Ge (germanium), Sb–vacancy pair (E center) (SbGe–VGe), at the measured lattice, charge 0, spin 1/2, about Cs symmetry, nucleus: Ge with 4 Ge at 2.45 to 2.47 Å, 2.47 Å from the atom with the most spin / r²SCAN on HSE06 geometries (remark: the isotropic part lacks core polarization) / isotropic ⁷³Ge hyperfine coupling a -8.26 MHz / axial ⁷³Ge hyperfine coupling b (A∥ = a + 2b) -2.13 MHz